Calculated properties

UFe₈Al₄ (C2/m, #12), neutral point defect Al_Fe (site 1 of 2), supercell size: 26 atoms; PBEsol (remark: doubtful); DOS near E_F (about ±0.4 eV) 1.051 states/eV per atom; degree of spin polarisation around E_F -22.53 %; total magnetization of the cell 19.59 μB; largest atomic spin magnetic moment 1.849 μB
LaYP₂ (P4/mmm, #123), neutral point defect V_P (next to 4 La and 2 Y), supercell size: 32 atoms; PBEsol; DOS near E_F (about ±0.4 eV) 0.271 states/eV per atom
Hf₃GaC (Cmcm, #63), point defect Mn_Hf (14-fold site), 8.33% Mn-doped; rMS-RPBEl (remark: doubtful: the run may have ended in a false, metastable or unconverged electronic or spin state); DOS near E_F (about ±0.4 eV) 0.619 states/eV per atom; degree of spin polarisation around E_F -0.91 %; total magnetization of the cell 0.419 μB; largest atomic spin magnetic moment 0.272 μB
PbSnS₂ (P3m1, #156), neutral point defect Hᵢ, supercell size: 36 atoms; HSE06; DOS near E_F (about ±0.4 eV) 0.161 states/eV per atom
CsCl-type TiRu, point defect Rh_Ti, 1-in-16 replacement; r2SCAN; DOS near E_F (about ±0.4 eV) 0.416 states/eV per atom
Sr2Ti2O5 (P4/mmm), neutral C interstitial, 36-atom cell; PBEsol; DOS near E_F (about ±0.4 eV) 0.290 states/eV per atom
TiSbTe (C2/m, #12), neutral point defect V_Sb, supercell size: 30 atoms; PBEsol; DOS near E_F (about ±0.4 eV) 0.433 states/eV per atom
La2YSbP (Pmc21); vdW-DF-cx; DOS near E_F (about ±0.4 eV) 0.834 states/eV per atom
Zr2PdCu3In2 (P-4m2), Ag substituting for In, 1 in 8; PBEsol; DOS near E_F (about ±0.4 eV) 0.343 states/eV per atom
Ta₃Si₅C₈ (Pm, #6), point defect Sb_Si (site 4 of 5), 1-in-10 replacement; optB88-vdW; DOS near E_F (about ±0.4 eV) 0.305 states/eV per atom
Zr₃Pt₅ (P4/mmm, #123), point defect Sc_Zr (14-fold site), 1-in-12 replacement; r2SCAN; DOS near E_F (about ±0.4 eV) 0.438 states/eV per atom
6H-BaRuO3 (P63/mmc), Cl substituting for O (site 1 of 2), 1 in 18; PBEsol; DOS near E_F (about ±0.4 eV) 0.665 states/eV per atom
SrCuIn₃ (I4mm, #107); r2SCAN+D3(BJ)-ATM+SOC; DOS near E_F (about ±0.4 eV) 0.375 states/eV per atom
Pb₂Sn₃HgTe₆ (P1̄, #2), neutral point defect Sn_Te (next to 2 Hg, 1 Pb and 3 Sn), supercell size: 36 atoms; LDA; DOS near E_F (about ±0.4 eV) 0.294 states/eV per atom
ScAgCuIn (F4̄3m, #216), point defect Co_Cu, 1-in-8 replacement; BEEF-vdW; DOS near E_F (about ±0.4 eV) 0.436 states/eV per atom; degree of spin polarisation around E_F -3.48 %; largest atomic spin magnetic moment 1.110 μB
ScIr2In (Fm-3m), neutral In vacancy, 32-atom cell; PBEsol (remark: doubtful: the average over energy may be far from the value at the Fermi level itself, and can even change the other way); DOS near E_F (about ±0.4 eV) 0.322 states/eV per atom